hydroxylated monoclinic HfO2(001), with 7.6 bridging OH per nm², then modified (OH replaced by F: 0.9 per nm²), recoil ejection of HfF from the surface, kick along the outward normal to the group HfF as a whole with ligands that it shared with its neighbours, which has 5 Hf-O and 1 F-Hf bonds to the surface and whose Hf lies 1.75 Å below the highest atom, 1.06 nm² cell at 0 K | r2SCAN molecular dynamics (remark: not checked against measurements; may be off, as the trajectory didn't conserve energy well) | estimated outward kinetic energy of the ejected HfFO(OH) after a recoil of 17.99 eV: 0.82 eV